Relaxed structures from a DFT study of these cases:
- an O vacancy with added H and OH near the interface of SiO2 on Si(001) (model 2)
- an O vacancy near the interface of SiO2 on Si(001) (model 2)

They can include metastable forms and reference structures, such as a clean host or a free molecule. Learned potentials proposed many of the starting structures, and made any amorphous part.

A periodic cell (H8O84Si167), relaxed in r2SCAN:
259
Lattice="12.1738 0 0 0 12.1738 0 0.0833 -0.0539 29.9199" pbc="T T T"
H 12.126 8.184 0.057
Si 9.072 6.957 0.206
Si 7.027 10.751 0.536
Si 4.109 5.248 0.669
O 7.853 7.937 0.662
Si 0.933 0.41 0.818
O 8.607 5.578 0.918
H 3.526 1.237 1.11
Si 10.059 3.012 1.086
O 3.854 6.799 1.056
Si 11.165 7.761 1.091
O 2.043 11.425 1.145
Si 4.912 1.763 1.218
Si 0.022 4.103 1.223
Si 10.908 11.647 1.258
Si 7.313 8.847 1.937
O 2.98 9.102 1.884
Si 6.143 0.055 2.21
Si 8.731 4.597 2.225
Si 1.129 2.338 2.297
Si 4.733 3.761 2.372
Si 3.534 7.652 2.412
Si 9.914 1.155 2.476
Si 12.05 6.074 2.465
Si 10.989 9.66 2.466
Si 2.509 10.566 2.456
Si 6.735 4.281 3.531
Si 5.582 8.005 3.503
Si 7.923 0.668 3.632
Si 9.025 9.195 3.619
Si 4.348 11.5 3.613
Si 2.951 3.009 3.679
Si 1.79 6.682 3.704
Si 10.265 5.467 3.817
Si 0.63 10.228 3.828
Si 11.638 1.819 3.87
Si 6.124 6.133 4.894
Si 3.67 1.167 4.973
Si 7.301 2.485 4.986
Si 2.385 4.843 5.048
Si 9.631 7.357 5.042
Si 4.932 9.718 5.014
Si 8.483 11.001 5.016
Si 0.037 12.114 5.125
Si 10.963 3.663 5.153
Si 1.214 8.436 5.168
Si 5.478 1.836 6.346
Si 4.283 5.487 6.303
Si 1.881 0.573 6.411
Si 9.103 3.043 6.422
Si 7.849 6.713 6.404
Si 11.491 7.896 6.432
Si 3.094 9.101 6.401
Si 6.695 10.367 6.404
Si 10.325 11.549 6.402
Si 0.607 4.28 6.48
Si 6.084 0.02 7.737
Si 4.871 3.666 7.71
Si 3.671 7.278 7.741
Si 9.729 1.204 7.76
Si 1.239 2.409 7.765
Si 8.491 4.881 7.762
Si 12.133 6.097 7.814
Si 7.273 8.541 7.77
Si 10.927 9.738 7.78
Si 2.466 10.931 7.766
Si 7.911 0.595 9.109
Si 11.575 1.792 9.115
Si 3.053 3.052 9.11
Si 6.676 4.254 9.118
Si 1.823 6.725 9.117
Si 5.455 7.925 9.126
Si 9.101 9.135 9.13
Si 0.608 10.346 9.113
Si 4.269 11.588 9.11
Si 10.31 5.47 9.153
Si 3.65 1.221 10.486
Si 7.278 2.399 10.465
Si 10.935 3.61 10.465
Si 2.428 4.886 10.456
Si 6.085 6.101 10.467
Si 9.716 7.326 10.488
Si 1.211 8.545 10.501
Si 4.845 9.77 10.469
Si 8.521 10.966 10.497
Si 12.186 12.151 10.509
Si 9.107 2.971 11.814
Si 0.589 4.267 11.794
Si 4.261 5.491 11.814
Si 7.895 6.731 11.837
Si 6.663 10.391 11.812
Si 1.846 0.587 11.876
Si 5.467 1.804 11.86
Si 11.533 7.954 11.852
Si 3.03 9.196 11.857
Si 10.363 11.532 11.882
Si 8.492 4.834 13.092
Si 12.101 6.086 13.139
Si 3.664 7.343 13.136
Si 9.71 1.167 13.233
Si 1.239 2.463 13.152
Si 4.891 3.665 13.176
Si 7.298 8.612 13.164
Si 10.969 9.737 13.318
Si 2.431 10.96 13.334
Si 6.02 12.141 13.252
Si 1.793 6.718 14.386
Si 11.586 1.876 14.49
Si 3.079 3.042 14.512
Si 6.73 4.276 14.524
Si 10.251 5.446 14.479
Si 5.492 7.965 14.496
Si 7.846 0.542 14.592
Si 9.057 9.209 14.621
Si 4.266 11.504 14.747
Si 0.616 10.353 14.751
Si 2.544 4.979 15.713
Si 6.321 6.207 15.801
Si 9.318 7.155 15.777
Si 7.406 2.463 15.851
Si 10.971 3.684 15.861
Si 12.152 0.188 16.005
Si 3.676 1.282 15.967
Si 1.213 8.325 15.985
Si 4.863 9.569 16.117
Si 8.464 11.004 16.129
O 7.828 6.682 16.419
O 10.816 9.582 16.831
Si 0.67 4.468 17.038
Si 11.216 7.978 17.005
Si 4.227 6.016 17.051
H 11.483 10.211 17.131
Si 5.583 1.987 17.199
Si 9.349 2.611 17.216
Si 10.081 0.272 17.269
Si 3.242 8.21 17.313
Si 1.815 0.858 17.355
Si 6.753 9.952 17.543
H 0.283 5.663 17.848
O 5.345 3.327 18.094
O 6.047 0.842 18.247
H 2.173 11.851 18.184
Si 1.494 2.915 18.535
O 11.206 7.747 18.632
O 9.104 3.373 18.672
Si 4.278 4.372 18.718
O 3.022 8.521 18.917
O 2.919 3.543 19.048
Si 6.024 11.602 19.016
O 9.932 10.068 19.291
Si 7.214 8.387 19.385
Si 10.467 11.586 19.431
O 6.198 7.102 19.488
O 8.745 7.822 19.568
Si 10.203 8.523 19.65
O 4.527 11.384 19.614
O 0.51 2.85 19.824
O 12.051 11.634 19.854
O 4.863 4.906 20.128
Si 8.905 3.197 20.273
O 7.061 11.687 20.264
O 7.894 1.97 20.545
Si 2.955 8.323 20.526
H 6.905 9.21 20.577
O 9.639 0.046 20.672
Si 5.365 6.341 20.671
O 2.313 -0.002 20.798
Si 8.112 0.45 21.047
O 10.328 2.867 20.959
O 8.262 4.493 21.006
O 4.059 7.239 21.033
O 1.451 7.921 20.959
Si 3.661 11.272 20.971
O 10.964 8.568 21.06
Si 11.905 2.688 21.222
O 3.284 9.729 21.233
Si 0.74 12.043 21.178
O 0.136 1.232 21.796
O 11.788 6.292 21.797
Si 12.225 7.845 21.765
O 6.321 5.995 21.942
O 4.556 11.757 22.218
O 0.149 3.769 22.332
Si 7.35 4.79 22.326
O 0.657 10.889 22.282
H 7.922 0.314 22.493
O 6.591 3.42 22.769
Si 12.046 5.219 22.962
O 0.14 8.561 23.229
O 8.258 5.229 23.601
Si 12.233 10.149 23.572
O 1.184 5.737 23.727
Si 4.6 0.017 23.769
O 4.964 1.584 23.779
O 10.724 10.702 23.791
O 10.835 5.274 24.014
Si 6.127 2.636 24.112
O 3.145 11.907 24.419
Si 9.442 4.777 24.619
O 5.717 11.392 24.606
O 9.556 3.161 24.719
O 7.346 1.826 24.826
O 8.214 10.635 24.766
O 6.331 8.875 24.949
O 0.975 10.471 24.876
O 3.257 5.178 25.039
O 5.61 6.352 24.956
Si 9.739 11.077 25.021
O 5.53 3.738 25.122
O 9.688 0.522 25.218
Si 1.674 5.376 25.206
Si 6.732 10.39 25.34
Si 8.851 1.896 25.433
Si 4.767 5.09 25.518
Si 2.396 10.964 25.491
O 0.985 3.957 25.626
Si 6.06 7.598 25.881
O 3.33 9.699 25.875
O 9.227 5.441 26.083
O 1.299 6.605 26.198
O 10.31 10.167 26.228
O 2.922 2.436 26.593
O 7.398 7.235 26.712
O 0.458 1.538 26.82
Si 1.384 2.892 26.787
O 4.877 7.91 26.939
O 2.156 11.736 26.887
O 8.784 2.217 27.014
O 6.672 10.545 26.971
O 4.756 5.174 27.134
H 3.634 2.655 27.204
Si 8.298 6.02 27.276
Si 3.743 8.994 27.284
O 12.026 8.489 27.492
Si 1.104 7.422 27.587
Si 11.133 9.86 27.573
Si 0.909 0.214 27.674
O 7.328 4.812 27.779
O 2.436 8.292 27.925
O 12.012 11.194 27.857
O 5.445 2.924 28.088
O 1.133 3.678 28.162
Si 5.792 4.514 28.168
O 5.505 0.299 28.262
O 4.42 10.058 28.315
Si 5.835 10.872 28.351
O 9.293 0.144 28.49
Si 8.885 1.712 28.53
O 9.168 6.602 28.518
O 0.93 6.274 28.734
O 10.008 9.775 28.764
Si 5.871 1.675 29.043
O 1.277 0.735 29.167
O 7.466 1.811 29.293
Si 1.316 4.783 29.304
O 9.884 2.645 29.394
O 5.505 5.129 29.627
Si 9.396 11.087 29.582
O 2.891 4.714 29.744

A periodic cell (H8O84Si167, charge +2), relaxed in r2SCAN:
259
Lattice="12.1738 0 0 0 12.1738 0 0.0833 -0.0539 29.9199" pbc="T T T"
H 12.123 8.187 0.059
Si 9.06 6.953 0.201
Si 7.029 10.754 0.54
Si 4.099 5.249 0.657
O 7.847 7.944 0.652
Si 0.927 0.417 0.817
O 8.589 5.586 0.933
H 3.521 1.231 1.116
Si 10.056 3.014 1.087
O 3.852 6.799 1.052
Si 11.156 7.759 1.084
O 2.035 11.428 1.138
Si 4.906 1.762 1.21
Si 0.018 4.099 1.212
Si 10.903 11.652 1.258
Si 7.31 8.846 1.93
O 2.974 9.101 1.884
Si 6.141 0.058 2.207
Si 8.723 4.593 2.225
Si 1.124 2.339 2.298
Si 4.728 3.76 2.361
Si 3.53 7.65 2.405
Si 2.503 10.568 2.446
Si 9.911 1.156 2.481
Si 12.043 6.07 2.456
Si 10.984 9.658 2.458
Si 6.727 4.272 3.527
Si 5.579 8.001 3.496
Si 7.919 0.665 3.631
Si 9.023 9.189 3.614
Si 4.345 11.5 3.606
Si 2.949 3.007 3.673
Si 1.784 6.676 3.696
Si 10.264 5.458 3.815
Si 0.625 10.225 3.821
Si 11.637 1.815 3.873
Si 6.117 6.126 4.886
Si 3.666 1.164 4.968
Si 7.295 2.479 4.985
Si 2.38 4.838 5.043
Si 9.627 7.35 5.035
Si 4.927 9.714 5.004
Si 8.48 10.994 5.009
Si 0.036 12.107 5.123
Si 10.958 3.657 5.154
Si 1.21 8.429 5.159
Si 5.473 1.829 6.344
Si 4.279 5.479 6.298
Si 1.883 0.563 6.41
Si 9.097 3.034 6.421
Si 7.844 6.702 6.394
Si 11.488 7.888 6.422
Si 3.092 9.093 6.391
Si 6.691 10.359 6.394
Si 10.32 11.542 6.396
Si 0.605 4.27 6.478
Si 6.084 0.01 7.73
Si 4.866 3.66 7.708
Si 3.668 7.271 7.733
Si 9.722 1.193 7.758
Si 1.234 2.396 7.764
Si 8.485 4.874 7.757
Si 12.128 6.089 7.807
Si 7.265 8.529 7.756
Si 10.921 9.728 7.769
Si 2.472 10.916 7.763
Si 7.905 0.582 9.109
Si 11.568 1.779 9.114
Si 3.05 3.037 9.106
Si 6.672 4.247 9.118
Si 10.305 5.458 9.143
Si 1.82 6.715 9.106
Si 5.451 7.912 9.122
Si 9.091 9.12 9.113
Si 0.605 10.336 9.098
Si 4.281 11.566 9.111
Si 2.424 4.876 10.445
Si 3.655 1.198 10.476
Si 7.269 2.389 10.462
Si 10.927 3.6 10.462
Si 6.081 6.097 10.47
Si 9.705 7.313 10.473
Si 1.209 8.538 10.484
Si 4.865 9.751 10.481
Si 8.51 10.939 10.486
Si 12.177 12.13 10.503
Si 9.102 2.95 11.81
Si 0.588 4.254 11.784
Si 4.253 5.471 11.809
Si 7.898 6.722 11.842
Si 11.524 7.944 11.826
Si 3.023 9.192 11.842
Si 6.686 10.36 11.847
Si 1.842 0.576 11.857
Si 5.462 1.782 11.858
Si 10.346 11.498 11.867
Si 1.238 2.447 13.134
Si 8.461 4.81 13.084
Si 12.095 6.088 13.111
Si 3.681 7.349 13.11
Si 9.692 1.124 13.209
Si 4.869 3.64 13.169
Si 7.34 8.581 13.221
Si 10.963 9.702 13.316
Si 2.441 10.956 13.322
Si 6.025 12.126 13.259
Si 11.591 1.783 14.43
Si 10.255 5.403 14.445
Si 1.78 6.747 14.353
Si 3.055 3.032 14.52
Si 6.703 4.231 14.518
Si 5.49 7.952 14.498
Si 7.859 0.503 14.602
Si 9.121 9.173 14.724
Si 0.575 10.405 14.732
Si 4.255 11.519 14.744
Si 2.53 5.019 15.687
Si 10.915 3.572 15.759
Si 6.244 6.154 15.784
Si 9.233 7.043 15.796
Si 7.387 2.425 15.857
Si 1.431 8.498 15.87
Si 12.138 0.158 16.024
Si 3.659 1.282 15.993
Si 4.882 9.593 16.088
Si 8.478 10.979 16.177
O 7.757 6.605 16.415
H 12.135 7.935 16.697
Si 0.646 4.295 16.861
Si 4.192 6.022 17.065
Si 5.568 1.988 17.221
Si 9.328 2.577 17.209
Si 10.094 0.263 17.252
Si 3.314 8.244 17.346
Si 1.807 0.811 17.377
Si 10.989 7.04 17.388
Si 6.721 9.983 17.549
O 12.032 5.685 17.8
O 5.332 3.364 18.06
H 2.181 11.819 18.215
O 6.025 0.892 18.319
Si 1.477 2.887 18.518
O 9.153 3.365 18.659
Si 4.258 4.376 18.716
H 12.051 5.58 18.769
O 10.745 7.437 18.912
O 3.033 8.561 18.925
O 10.343 9.999 18.915
O 2.89 3.544 19.003
Si 6.007 11.621 19.03
Si 10.612 11.559 19.336
O 6.239 7.072 19.508
Si 6.987 8.533 19.498
O 4.524 11.371 19.628
O 0.429 3.045 19.748
Si 10.106 8.665 19.783
O 12.151 11.749 19.835
O 8.544 8.366 19.981
O 4.82 4.908 20.124
O 7.078 11.611 20.248
Si 8.912 3.14 20.261
O 7.992 1.839 20.468
Si 2.955 8.349 20.544
H 6.284 9.284 20.558
O 9.663 11.948 20.591
Si 5.358 6.327 20.683
O 2.382 0.052 20.834
O 1.43 7.948 20.914
Si 8.188 0.326 21.009
O 10.328 2.826 20.965
O 8.227 4.422 20.969
O 4.058 7.251 21.015
Si 3.694 11.282 21.014
O 11.005 8.784 21.094
Si 11.915 2.784 21.199
Si 0.806 12.131 21.193
O 3.262 9.748 21.259
O 0.251 1.364 21.749
O 11.72 6.433 21.809
Si 12.23 7.965 21.789
O 6.31 5.953 21.935
O 4.619 11.724 22.244
O 0.129 3.917 22.251
Si 7.338 4.741 22.313
O 0.655 11.005 22.306
H 8.04 0.227 22.46
O 6.587 3.368 22.734
Si 12.01 5.33 22.959
O 0.209 8.662 23.239
O 8.252 5.197 23.567
Si 0.071 10.246 23.601
O 1.153 5.825 23.719
Si 4.621 0.011 23.798
O 4.961 1.58 23.78
O 10.718 10.745 23.789
O 10.803 5.319 24.002
Si 6.123 2.632 24.11
O 3.155 11.906 24.414
Si 9.426 4.781 24.616
O 9.569 3.169 24.717
O 5.73 11.409 24.656
O 7.35 1.843 24.824
O 8.219 10.639 24.774
O 5.609 6.363 24.949
O 0.964 10.56 24.91
O 3.247 5.212 24.982
O 6.327 8.885 24.952
Si 9.737 11.095 25.035
O 5.524 3.762 25.079
O 9.685 0.538 25.229
Si 1.668 5.413 25.188
Si 8.853 1.913 25.442
Si 6.745 10.388 25.366
Si 4.749 5.103 25.494
Si 2.405 11.004 25.521
O 0.97 3.99 25.581
Si 6.049 7.606 25.883
O 3.306 9.717 25.898
O 9.195 5.453 26.068
O 1.31 6.624 26.204
O 10.324 10.179 26.225
O 2.922 2.51 26.511
Si 1.378 2.925 26.745
O 7.382 7.249 26.722
O 0.46 1.565 26.806
O 4.856 7.911 26.93
O 2.186 11.795 26.909
O 8.781 2.239 27.018
O 6.693 10.528 26.996
O 4.724 5.164 27.109
H 3.612 2.605 27.177
Si 8.273 6.022 27.274
Si 3.735 9 27.298
O 12.031 8.505 27.493
Si 1.104 7.434 27.596
Si 11.146 9.878 27.574
Si 0.91 0.249 27.675
O 7.299 4.811 27.755
O 12.028 11.214 27.846
O 2.434 8.299 27.949
O 5.426 2.916 28.071
O 1.137 3.705 28.124
Si 5.763 4.509 28.145
O 5.512 0.294 28.258
O 4.426 10.056 28.326
Si 5.84 10.868 28.362
O 9.283 0.154 28.488
Si 8.878 1.723 28.532
O 9.153 6.584 28.518
O 0.917 6.283 28.738
O 10.019 9.792 28.762
Si 5.865 1.677 29.032
O 1.26 0.769 29.173
O 7.458 1.826 29.293
Si 1.307 4.787 29.288
O 9.88 2.647 29.4
O 5.485 5.125 29.605
Si 9.395 11.097 29.577
O 2.875 4.712 29.749

A periodic cell (H8O84Si167, charge -1, net moment 1 μB), relaxed in r2SCAN:
259
Lattice="12.1738 0 0 0 12.1738 0 0.0833 -0.0539 29.9199" pbc="T T T"
H 12.125 8.184 0.052
Si 9.075 6.956 0.199
Si 7.024 10.749 0.539
Si 4.107 5.246 0.665
O 7.853 7.933 0.656
Si 0.933 0.409 0.814
O 8.613 5.573 0.904
O 3.847 6.796 1.049
H 3.523 1.237 1.101
Si 10.061 3.012 1.092
Si 11.166 7.761 1.088
O 2.041 11.422 1.139
Si 4.908 1.764 1.217
Si 0.024 4.102 1.226
Si 10.906 11.646 1.254
Si 7.313 8.841 1.935
O 2.98 9.101 1.875
Si 6.14 0.055 2.21
Si 8.731 4.599 2.221
Si 1.13 2.335 2.296
Si 4.731 3.76 2.369
Si 3.533 7.651 2.408
Si 9.914 1.152 2.476
Si 12.052 6.075 2.463
Si 10.989 9.659 2.461
Si 2.508 10.564 2.452
Si 6.736 4.28 3.526
Si 5.581 8.002 3.497
Si 7.922 0.666 3.632
Si 9.026 9.194 3.615
Si 4.346 11.497 3.612
Si 2.952 3.006 3.678
Si 1.792 6.681 3.702
Si 10.265 5.467 3.813
Si 0.631 10.225 3.825
Si 11.639 1.816 3.869
Si 6.123 6.131 4.891
Si 3.669 1.164 4.973
Si 7.301 2.484 4.984
Si 2.385 4.841 5.045
Si 9.631 7.357 5.039
Si 4.932 9.714 5.011
Si 8.483 10.998 5.013
Si 10.962 3.662 5.149
Si 0.038 12.11 5.122
Si 1.214 8.433 5.166
Si 5.479 1.833 6.344
Si 4.283 5.483 6.301
Si 1.881 0.569 6.411
Si 9.103 3.041 6.419
Si 7.85 6.711 6.399
Si 11.493 7.892 6.429
Si 3.095 9.097 6.4
Si 6.696 10.362 6.402
Si 10.326 11.544 6.398
Si 0.608 4.276 6.477
Si 6.085 0.015 7.735
Si 4.871 3.663 7.708
Si 3.671 7.274 7.741
Si 9.731 1.2 7.755
Si 1.239 2.405 7.764
Si 8.493 4.881 7.758
Si 12.135 6.091 7.812
Si 7.272 8.535 7.767
Si 10.927 9.732 7.776
Si 2.466 10.926 7.765
Si 7.916 0.588 9.103
Si 11.574 1.787 9.115
Si 3.054 3.048 9.109
Si 6.678 4.255 9.112
Si 1.823 6.72 9.118
Si 5.454 7.921 9.126
Si 9.103 9.124 9.126
Si 0.607 10.337 9.11
Si 4.27 11.583 9.108
Si 10.313 5.463 9.151
Si 7.286 2.399 10.45
Si 3.657 1.218 10.484
Si 10.935 3.605 10.469
Si 2.427 4.88 10.459
Si 6.081 6.096 10.468
Si 9.719 7.316 10.487
Si 1.211 8.539 10.503
Si 4.842 9.765 10.469
Si 8.521 10.954 10.49
Si 12.188 12.144 10.503
Si 5.485 1.803 11.845
Si 9.105 2.961 11.815
Si 0.588 4.261 11.8
Si 4.254 5.492 11.82
Si 7.895 6.723 11.832
Si 6.663 10.388 11.806
Si 1.85 0.577 11.868
Si 11.535 7.937 11.858
Si 3.026 9.191 11.861
Si 10.364 11.518 11.873
Si 1.239 2.447 13.145
Si 8.486 4.824 13.092
Si 3.66 7.343 13.149
Si 9.712 1.147 13.226
Si 4.896 3.657 13.162
Si 12.103 6.075 13.158
Si 7.276 8.597 13.152
Si 6.021 12.146 13.24
Si 10.979 9.728 13.317
Si 2.454 10.969 13.335
Si 1.787 6.726 14.415
Si 11.592 1.837 14.481
Si 3.087 3.022 14.494
Si 6.721 4.275 14.527
Si 10.242 5.426 14.487
Si 5.464 8.021 14.51
Si 7.855 0.516 14.589
Si 9.048 9.192 14.593
Si 0.632 10.359 14.746
Si 4.308 11.47 14.747
Si 2.546 4.95 15.696
Si 7.402 2.447 15.846
Si 10.976 3.65 15.848
Si 6.287 6.234 15.775
Si 9.285 7.149 15.757
Si 3.683 1.263 15.95
Si 12.156 0.143 16.001
Si 1.15 8.36 15.985
Si 8.441 10.954 16.137
Si 4.677 9.519 16.151
O 7.798 6.685 16.405
Si 11.137 8.059 16.915
H 10.782 9.514 16.857
Si 0.672 4.438 16.987
Si 4.233 5.956 17.053
Si 10.098 0.221 17.223
Si 5.587 1.952 17.205
Si 9.358 2.563 17.194
Si 1.813 0.851 17.337
Si 6.671 9.886 17.471
Si 2.723 7.693 17.705
O 6.065 0.772 18.207
O 5.382 3.253 18.167
H 2.188 11.86 18.182
O 1.707 6.548 18.448
Si 1.484 2.921 18.51
O 11.232 7.733 18.556
O 9.125 3.3 18.671
Si 4.285 4.319 18.707
H 0.85 6.873 18.763
O 2.928 3.481 19.031
O 3.096 8.62 19.028
Si 6.033 11.532 18.979
O 10.034 10.038 19.154
Si 7.203 8.363 19.329
Si 10.529 11.563 19.363
O 6.217 7.055 19.483
O 8.759 7.837 19.519
Si 10.232 8.505 19.583
O 4.555 11.362 19.644
O 0.508 2.835 19.811
O 12.098 11.64 19.833
O 4.824 4.898 20.127
O 7.101 11.619 20.209
Si 8.92 3.131 20.267
H 6.902 9.171 20.535
O 9.676 -0.035 20.624
O 7.922 1.9 20.559
Si 3.004 8.348 20.625
Si 5.368 6.316 20.666
O 2.346 -0.026 20.83
Si 8.15 0.363 21.006
O 10.338 2.822 20.975
O 8.27 4.432 20.992
O 10.988 8.556 21
Si 3.707 11.27 21.004
O 4.1 7.24 21.098
O 1.489 7.965 21.066
Si 11.922 2.67 21.212
Si 0.766 12.033 21.169
O 3.354 9.738 21.364
O 0.172 1.224 21.801
O 11.796 6.302 21.795
Si 12.22 7.861 21.78
O 6.333 5.95 21.93
O 4.606 11.815 22.23
O 0.156 3.769 22.316
Si 7.36 4.749 22.304
O 0.642 10.872 22.269
H 7.968 0.199 22.453
O 6.597 3.385 22.769
Si 12.054 5.216 22.947
O 12.232 8.568 23.25
O 8.266 5.199 23.581
Si 12.209 10.162 23.567
O 1.188 5.733 23.725
Si 4.601 0.036 23.786
O 4.942 1.606 23.848
O 10.712 10.743 23.791
O 10.844 5.267 24.006
Si 6.134 2.64 24.128
O 3.137 11.898 24.407
Si 9.449 4.773 24.606
O 5.706 11.412 24.643
O 9.569 3.159 24.735
O 7.351 1.826 24.84
O 8.208 10.653 24.779
O 0.963 10.471 24.869
O 3.263 5.169 25.039
O 5.601 6.376 24.955
O 6.328 8.893 24.955
Si 9.734 11.09 25.03
O 5.566 3.767 25.128
Si 1.679 5.372 25.202
O 9.691 0.529 25.255
Si 8.853 1.904 25.45
Si 6.729 10.405 25.354
Si 4.776 5.104 25.516
Si 2.387 10.959 25.478
O 0.993 3.954 25.627
Si 6.059 7.614 25.884
O 3.319 9.693 25.871
O 9.225 5.452 26.066
O 1.308 6.602 26.197
O 10.31 10.159 26.221
O 2.918 2.417 26.62
O 7.399 7.245 26.708
O 0.456 1.536 26.817
Si 1.383 2.89 26.791
O 4.881 7.923 26.948
O 2.151 11.731 26.877
O 8.778 2.234 27.028
O 6.677 10.543 26.987
O 4.759 5.185 27.133
H 3.638 2.685 27.202
Si 8.302 6.028 27.265
Si 3.738 9.002 27.284
O 12.026 8.487 27.488
Si 1.105 7.421 27.584
Si 11.131 9.858 27.569
Si 0.909 0.211 27.669
O 7.331 4.823 27.774
O 2.435 8.293 27.927
O 12.008 11.193 27.851
O 5.452 2.931 28.084
O 1.121 3.678 28.162
Si 5.796 4.522 28.165
O 5.511 0.306 28.261
O 4.41 10.074 28.311
Si 5.832 10.877 28.359
O 9.285 0.147 28.49
Si 8.884 1.717 28.539
O 9.174 6.606 28.508
O 0.93 6.273 28.731
O 10.005 9.777 28.758
Si 5.871 1.682 29.045
O 1.278 0.73 29.161
O 7.466 1.819 29.304
Si 1.314 4.782 29.305
O 9.888 2.644 29.399
O 5.507 5.133 29.625
Si 9.393 11.087 29.58
O 2.894 4.71 29.732
